Calculated properties

- C2/c SrSiO3(100) on Fd-3m Gd2Sn2O7(110), fit 2: r2SCAN+rVV10 work of separation 1.03 J/m², shortest distance across 1.98 Å, interface dipole -0.437 eV